Simulation summary

r²SCAN+U predicts that triclinic Ag2MnAuCl8 in P-1 has a computed band gap of 0.2 eV.

r²SCAN predicts that orthorhombic Ti3GaC in Pmmn has a nearest neighbours (Ti–C) of 2.11 Å, a nearest neighbours (Ti–Ti) of 2.71 Å and a nearest neighbours (Ti–Ga) of 2.73 Å.

r²SCAN gives tetragonal BaSc2As2O in P4/mmm a mean Bader basin volume (Ba) of 28.0 Å³, a mean Bader basin volume (Sc) of 10.3 Å³, a mean Bader basin volume (As) of 34.6 Å³ and a mean Bader basin volume (O) of 14.4 Å³.

r²SCAN + spin-orbit coupling predicts that 1T-VSe2 has a magnetic anisotropy constant of -0.83 MJ/m³, a magnetic anisotropy energy of -0.32 meV per magnetic atom and a spin magnetisation of 0.20 T.

r²SCAN predicts that orthorhombic SrLa3Co in Cmmm has an interband ε2 (0.5 eV) of 80, an interband ε2 (0.75 eV) of 48, an interband ε2 (1 eV) of 32, an interband ε2 (1.25 eV) of 25, an interband ε2 (1.5 eV) of 20 and an interband ε2 (2 eV) of 17.

r²SCAN predicts that orthorhombic La2Zn2Ga in Cmmm has an electrons per atom (filled shells, La 5d) of 2.5, a band centre from the Fermi level (filled shells, La 5d) of -1.76 eV, an electrons per atom (filled shells, La 4f) of 0.2, a band centre from the Fermi level (filled shells, La 4f) of -1.04 eV, an electrons per atom (filled shells, Zn 3d) of 9.9 and a band centre from the Fermi level (filled shells, Zn 3d) of -7.29 eV.

r²SCAN predicts that tetragonal YPd4Al8 in I4/mmm has an energy of formation of -0.8 eV per atom.

r²SCAN predicts that monoclinic FeNi2Pt8 in C2/m has a mean Bader charge (Fe) of 1.03 e, a mean Bader charge (Ni) of 0.48 e and a mean Bader charge (Pt) of -0.25 e.